Compound  Space group  System  Theory  On-site force constant of C (in any direction) [eV/Å²]
zinc-blende AlAs  F-43m  C on Al's site, charge -1  r2SCAN  8.1